Computed values

rutile SnO2 in P42/mnm, Co on Sn's site, neutral, 1 unpaired electron, averaged over directions by HSE06 (partly with r2SCAN force constants) + T-matrix and Boltzmann transport (remark: the same calculation in r2SCAN missed its lab check; leaves out scattering by the defect's spin or reorientation) => concentration of defects at which the phonon thermal conductivity at 300 K falls by 10% 5.4e+19 cm⁻³, concentration of defects at which the phonon thermal conductivity at 300 K falls by 50% 8.9e+20 cm⁻³
periclase (magnesium oxide), Re_Mg defect, defect charge -1, carrier-phonon scattering not included by PBEsol (partly with r2SCAN force constants) + T-matrix and Boltzmann transport (remark: the same calculation in r2SCAN missed its lab check on dopants that give free carriers; the defect's scattering is probably a little low) => concentration of defects at which the phonon thermal conductivity at 300 K falls by 10% 1.1e+19 cm⁻³, concentration of defects at which the phonon thermal conductivity at 300 K falls by 50% 1.7e+20 cm⁻³
zinc-blende silicon carbide, Ca_C defect, q = +2, Ca relaxed off-site, no electron–phonon scattering by r2SCAN + T-matrix and Boltzmann transport (remark: this method missed its lab check on dopants that give free carriers; the defect's scattering is probably a little low; may not be converged in the phonon mesh) => concentration of defects at which the phonon thermal conductivity at 300 K falls by 10% 2.1e+18 cm⁻³, concentration of defects at which the phonon thermal conductivity at 300 K falls by 50% 4.2e+19 cm⁻³
beta-silicon nitride, Cd_Si defect, defects of charge -2, no scattering by free electrons or holes, mean over crystal directions by r2SCAN + T-matrix and Boltzmann transport (remark: this method missed its lab check on dopants that give free carriers; the defect's scattering is probably a little low; this method makes the pure crystal's conductivity far too high; a defect's relative effect may be much too large) => concentration of defects at which the phonon thermal conductivity at 300 K falls by 10% 1.5e+18 cm⁻³, concentration of defects at which the phonon thermal conductivity at 300 K falls by 50% 2.4e+19 cm⁻³